Calculated properties

Task: estimate the r²SCAN result for tetragonal sodium tetrahydridoborate in No. 137.
Answer: strongest Raman line between 1500 and 3000 cm⁻¹ 2394 cm⁻¹, scattering efficiency of the strongest Raman line between 1500 and 3000 cm⁻¹ 328.3 10⁻⁹ per cm and steradian, scattering efficiency of all the Raman lines between 1500 and 3000 cm⁻¹, longitudinal ones aside 517.1 10⁻⁹ per cm and steradian and share of the strongest Raman line between 1500 and 3000 cm⁻¹ in the spectrum's area 58 %